G0W0@r2SCAN + r2SCAN relaxation energies predicts that a Ga_Zr center in HfZrO4 (#2) (atomically ordered alloy) (remark: a charge may not be stable; the carriers may be the host's own; the host's gap may be too narrow; a doubtful quasiparticle; not converged with the cell's size; not checked against measurements) has a (2-/3-) defect level above the top of the valence band of 5.60 eV.
hybrid DFT (HSE06) gives a Se_O center in m-HfO2 (Wyckoff position 4e, coordinated by 3 Hf and 1 O at an average distance of 2.19 Å) (remark: an unsure finite-size correction; the host's gap may be too narrow) a (6+/4+) defect level above the top of the valence band of 0.75 eV and a (6+/4+) defect level below the bottom of the conduction band of 4.93 eV.
dielectric-dependent range-separated hybrid r2SCAN predicts that Sn atom adsorbed on the surface of a freestanding 1T-SnS2 monolayer (remark: such values missed their lab check) has a (2+/+) defect level above the top of the valence band of 1.81 eV, a (2+/+) defect level below the bottom of the conduction band of 1.77 eV and an ε(+2/+1) − E_vac of -6.21 eV.
rev-vdW-DF2 gives Sb on Sn's site in free-standing monolayer SnSe (puckered) (remark: the same atoms are lower as another defect; an unsure charge correction; its spin or shape changed in this method; such values missed their lab check) a (-/2-) defect level above the top of the valence band of 1.70 eV, a (-/2-) defect level below the bottom of the conduction band of -0.68 eV and an ε(-1/-2) − E_vac of -2.84 eV.
rev-vdW-DF2 predicts that intralayer Si interstitial in free-standing monolayer 2H-WS2 (remark: the same atoms are lower as another defect; such values missed their lab check) has a (+/0) defect level above the top of the valence band of 0.33 eV, a (+/0) defect level below the bottom of the conduction band of 1.54 eV, an ε(+1/0) − E_vac of -5.60 eV, a (0/-) defect level above the top of the valence band of 1.77 eV, a (0/-) defect level below the bottom of the conduction band of 0.09 eV and an ε(0/-1) − E_vac of -4.16 eV.
PBEsol on r2SCAN geometries predicts that an added Cu atom in a-MgSiO3 (ensemble mean over amorphous models, lowest-energy site in each) (remark: not checked against measurements; a learned potential made the glass; inside a band) has a (2+/+) defect level above the top of the valence band of -0.02 eV.
HISS gives a nearest-neighbor O_i–H_i pair in α-quartz SiO2 (net magnetization 1 μB (q = 0), 0 μB (q = -1), metastable geometry for q = -1) (remark: this method missed its lab check) a (0/-) defect level above the top of the valence band of 3.64 eV and a (0/-) defect level below the bottom of the conduction band of 5.34 eV.
hybrid DFT (HSE06) gives Sc on Ga's site next to interstitial H in wurtzite GaN (P63mc) (net spin 1 μB at charge 0 and 0 μB at charge -1) (remark: one charge is never the lowest (negative U); the pair isn't bound at some charges) a (0/-) defect level above the top of the valence band of 1.59 eV and a (0/-) defect level below the bottom of the conduction band of 1.62 eV.
r2SCAN with HSE06 band edges predicts that a Ca_C center in 4H-SiC (#186) (2b site, CN = 4 (Si), d_avg = 1.88 Å) (remark: a charge may not be stable; the host's gap may be too narrow) has a (-/2-) defect level above the top of the valence band of 3.12 eV and a (-/2-) defect level below the bottom of the conduction band of 0.01 eV.
DD-RSH-CAM predicts that a Ge_S center in rhombohedral MoS2 (3a site, CN = 3 (Mo), d_avg = 2.40 Å) has a (-/2-) defect level above the top of the valence band of 0.84 eV and a (-/2-) defect level below the bottom of the conduction band of 0.54 eV.
dielectric-dependent range-separated hybrid r2SCAN gives a freestanding 2H-phase WSe2 monolayer with one W atom replaced by Re under 4% in-plane biaxial tension (remark: depends on the cell's size; such values missed their lab check) a (+/0) defect level above the top of the valence band of 1.13 eV, a (+/0) defect level below the bottom of the conduction band of 0.83 eV and an ε(+1/0) − E_vac of -4.72 eV.
HSE06 + a hydrogenic model with r2SCAN's band mass predicts that a Hf_In center in InAl7N8 (#8) (atomically ordered alloy) (remark: spin-orbit coupling matters here, and is left out; less sure for a partly filled d or f shell; the host's gap may be too narrow; this method missed its lab check) has a (+/0) defect level above the top of the valence band of 4.50 eV and a (+/0) defect level below the bottom of the conduction band of 0.05 eV.
HSE06 + a hydrogenic model with r2SCAN's band mass gives a C_As center in CuAu-ordered GaAlAs2 (#115) (atomically ordered alloy) (remark: not checked against measurements) a (0/-) defect level above the top of the valence band of 0.04 eV and a (0/-) defect level below the bottom of the conduction band of 1.81 eV.
hybrid DFT (HSE06) predicts that a nearest-neighbor V_O–V_Al pair in alpha-Al2O3 (energetically preferred configuration in each charge state) (remark: not checked against measurements) has a (0/-) defect level above the top of the valence band of 1.64 eV, a shift per unit pressure of the (0/-1) defect level measured from the valence band edge, E_T − E_V of 3 meV/GPa and a pressure coefficient of the depth of the (0/-1) charge transition level below the conduction band edge of 49 meV/GPa.
DFT (r2SCAN) gives a nearest-neighbor H_i–Li_Al pair in wurtzite AlN (#186) (energetically preferred configuration in each charge state) (remark: not checked against measurements) a (0/-) defect level above the top of the valence band of 0.63 eV, a shift per unit pressure of the (0/-1) defect level measured from the valence band edge, E_T − E_V of -3 meV/GPa and a pressure coefficient of the depth of the (0/-1) charge transition level below the conduction band edge of 45 meV/GPa.
hybrid DFT (HSE06) predicts that a nearest-neighbor H_i–Si_N pair in beta-Si3N4 (energetically preferred configuration in each charge state) (remark: the pair may not be bound; its two charges lie on unlike sites or axes; not checked against measurements) has a (2+/0) defect level above the top of the valence band of 1.77 eV, a shift per unit pressure of the (+2/0) defect level measured from the valence band edge, E_T − E_V of -9 meV/GPa and a pressure coefficient of the depth of the (+2/0) charge transition level below the conduction band edge of 23 meV/GPa.
r2SCAN with HSE06 band edges gives a S_P center in zincblende GaP (#216) (remark: may be too deep; only probably shallow; this method missed its lab check) a (+/0) defect level above the top of the valence band of 2.25 eV and a (+/0) defect level below the bottom of the conduction band of 0.01 eV. When GaP (F-43m) is measured, the defect level below the conduction band is 0.107 eV (for S, donor). When GaP (zincblende, F-43m) is measured, the defect level below the conduction band is 0.104 eV (for S, donor).
hybrid DFT (HSE06) predicts that Zn on Sn's site in free-standing monolayer SnO (remark: the defect holds the carrier little better than the perfect sheet does; such values missed their lab check) has a (2+/+) defect level above the top of the valence band of -0.35 eV, a (2+/+) defect level below the bottom of the conduction band of 4.34 eV, an ε(+2/+1) − E_vac of -6.45 eV, a (+/0) defect level above the top of the valence band of 0.01 eV, a (+/0) defect level below the bottom of the conduction band of 3.98 eV and an ε(+1/0) − E_vac of -6.09 eV.
r2SCAN with HSE06 band edges gives a Pt_Zr center in t-ZrO2 (remark: spin-orbit coupling matters here, and is left out; less sure for a partly filled d or f shell; a charge may not be stable; the host's gap may be too narrow) a (5+/4+) defect level above the top of the valence band of 0.66 eV, a (5+/4+) defect level below the bottom of the conduction band of 5.04 eV, a (4+/3+) defect level above the top of the valence band of 0.83 eV and a (4+/3+) defect level below the bottom of the conduction band of 4.87 eV.
r2SCAN with HSE06 band edges gives Cd on Ge's site in diamond-cubic Ge (Fd-3m) (remark: an unsure finite-size correction; spin-orbit coupling matters here, and is left out; a charge may not be stable; this method missed its lab check) a (0/-) defect level above the top of the valence band of 0.19 eV, a (0/-) defect level below the bottom of the conduction band of 0.57 eV, a (-/2-) defect level above the top of the valence band of 0.39 eV and a (-/2-) defect level below the bottom of the conduction band of 0.37 eV. When Ge (Fd-3m) is measured, the defect level above the valence band is 0.06 eV (for Cd, acceptor, first ionization level (E1)), the defect level above the valence band is 0.16 eV (for Cd, acceptor) and the defect level above the valence band is 0.16 eV (for Cd, double acceptor, second level).
r2SCAN+rVV10 + spin-orbit coupling predicts that interstitial Mo inside the layer in free-standing monolayer 2H-MoTe2 (remark: such values missed their lab check) has a (0/-) defect level above the top of the valence band of 1.00 eV, a (0/-) defect level below the bottom of the conduction band of 0.04 eV, an ε(0/-1) − E_vac of -3.95 eV, a (-/2-) defect level above the top of the valence band of 1.52 eV, a (-/2-) defect level below the bottom of the conduction band of -0.49 eV and an ε(-1/-2) − E_vac of -3.42 eV.
hybrid DFT (HSE06) predicts that Sb_S defect in a free-standing 1T-HfS2 monolayer (remark: such values missed their lab check) has a (2+/+) defect level above the top of the valence band of 0.73 eV, a (2+/+) defect level below the bottom of the conduction band of 1.45 eV, an ε(+2/+1) − E_vac of -6.33 eV, a (+/0) defect level above the top of the valence band of 1.17 eV, a (+/0) defect level below the bottom of the conduction band of 1.01 eV and an ε(+1/0) − E_vac of -5.88 eV.
hybrid DFT (HSE06) gives Sb on Mg's site in MgO (Fm-3m) (remark: the host's gap may be too narrow) a (3+/+) defect level above the top of the valence band of 3.07 eV and a (3+/+) defect level below the bottom of the conduction band of 3.46 eV.
dielectric-dependent range-separated hybrid r2SCAN predicts that Mo-substitutional Se in freestanding ML 2H-MoSe2 (remark: the defect holds the carrier little better than the perfect sheet does; an unsure charge correction; such values missed their lab check) has a (-/2-) defect level above the top of the valence band of 2.62 eV, a (-/2-) defect level below the bottom of the conduction band of -0.18 eV and an ε(-1/-2) − E_vac of -3.37 eV.
DD-PBE0 on r2SCAN geometries gives an extra zinc atom in organosilicate glass (SiCOH) with one methyl group per three Si (ensemble mean over amorphous models, lowest-energy site in each) (remark: not checked against measurements; the glass is a bond-switching model) a (2+/+) defect level above the top of the valence band of 4.63 eV and a (+/0) defect level above the top of the valence band of 4.67 eV.
r2SCAN+rVV10 gives Ir on Pt's site beside a vacancy of S in free-standing monolayer 1T-PtS2 (remark: such values missed their lab check) a (+/0) defect level above the top of the valence band of 0.12 eV, a (+/0) defect level below the bottom of the conduction band of 1.94 eV, an ε(+1/0) − E_vac of -6.55 eV, a (0/-) defect level above the top of the valence band of 1.19 eV, a (0/-) defect level below the bottom of the conduction band of 0.88 eV and an ε(0/-1) − E_vac of -5.49 eV.
hybrid DFT (HSE06) gives an As_Al center in YAl3N4 (#8) (alloy with ordered site occupancy, 2a crystallographic site with 4 adjacent nitrogen atoms, 1.96 Å away on average) (remark: a charge may not be stable; the host's gap may be too narrow) a (2-/3-) defect level above the top of the valence band of 3.52 eV, a (2-/3-) defect level below the bottom of the conduction band of 0.22 eV, a (3-/4-) defect level above the top of the valence band of 3.65 eV and a (3-/4-) defect level below the bottom of the conduction band of 0.09 eV.
DFT (r2SCAN) gives a nearest-neighbor C_i–C_i pair in diamond (C) (energetically preferred configuration in each charge state) a (0/-) defect level above the top of the valence band of 4.10 eV, a shift per unit pressure of the (0/-1) defect level measured from the valence band edge, E_T − E_V of 11 meV/GPa and a pressure coefficient of the depth of the (0/-1) charge transition level below the conduction band edge of -6 meV/GPa.
DFT (r2SCAN) predicts that Mn on Si's site in diamond cubic Si (Fd-3m) (net spin 4 μB at charge -1 and 5 μB at charge -2) (remark: one charge would lose its carrier to a band; this method missed its lab check) has a (-/2-) defect level above the top of the valence band of 0.90 eV and a (-/2-) defect level below the bottom of the conduction band of -0.13 eV.
hybrid DFT (HSE06) predicts that a Si_Sb center in antimonselite (Sb2Se3) (Wyckoff 4c, CN = 5 (Se), d_avg = 2.84 Å) (remark: a lower state may be missing; not checked against measurements) has a (+/-) defect level above the top of the valence band of 1.04 eV and a (+/-) defect level below the bottom of the conduction band of 0.42 eV.
r2SCAN with HSE06 band edges + a polaron self-interaction correction predicts that a Si_i center in ceria (CeO2) (remark: r2SCAN misplaces the host's 4f levels; a lower state may be missing; an unsure finite-size correction; the host's gap may be too narrow) has a (4+/3+) defect level above the top of the valence band of 2.90 eV and a (4+/3+) defect level below the bottom of the conduction band of 0.73 eV.
G0W0@r2SCAN + r2SCAN relaxation energies gives Cu on Ga's site in α-Ga2O3 (R-3c) (remark: less sure for a partly filled d or f shell; the carriers may be the host's own; a charge may not be stable; the host's gap may be too narrow; a doubtful quasiparticle; not converged with the cell's size; not checked against measurements) a (2+/+) defect level above the top of the valence band of 0.63 eV.